Compound, Space group, Case, Functional, Remark, Result, experiment
diamond cubic silicon, -, -, DFT (LDA), -, arithmetic mean of the Voigt and Reuss shear moduli 65.90 GPa; VRH-averaged elastic modulus E 161.1 GPa; elastic modulus C11 164.1 GPa; elastic modulus C12 63.08 GPa; elastic modulus C44 78.75 GPa; polycrystalline Poisson's ratio ν (Hill average) 0.223, "shear modulus 67 GPa (diamond, 298 K, in the (111) plane), Young's modulus 165 GPa (bulk), C11 165.7 GPa (cubic, single crystal), C12 65.23 GPa (diamond cubic, single crystal), C44 79.51 GPa (single crystal, 298 K, pure, ultrasonic), Poisson's ratio 0.279"
IrCo2Ni2Al5, R3m, -, revTPSS, doubtful: it includes the strain energy of another functional's geometry, E_form -0.67 eV per atom, -
Ga2TeSe, -, sheet, rev-vdW-DF2, doubtful, electron affinity χ 4.10 eV, -
W2Mo (1 1 0) surface, Cmme, 6.4 Å slab, DFT-r2SCAN, doubtful: it includes the strain energy of another functional's geometry, surface energy 3.69 J m-2, -
MoAl12, Im-3, -, DFT-PBEsol, -, a 7.541 Å; crystallographic density Dx 3.250 g/cm³; mean nearest-neighbour (NN) spacing 2.715 Å; shortest nearest-neighbor distance 2.715 Å, "a = 7.575 Å (body-centred cubic), density 3.28 g/cm³ (pycnometric)"
ScGaIn2O6, R3, -, revPBE, -, "E_mix (ref. ScInO3 and GaInO3, both R3c) 2.447 meV/atom", -
ordered Cd0.5Zn0.5Se, P-4m2, "magnesium-on-zinc substitution (Mg_{Zn}), substituted fraction x = 1/8", PET-OMAD-S (machine-learned potential), -, energy of substitution -1.10 eV, -
2H epsilon-gallium selenide, -, "2D form, 4-layer", PET-OMat-S+D3(BJ) (machine-learned potential), -, cleavage energy Ecl 0.32 J m-2, -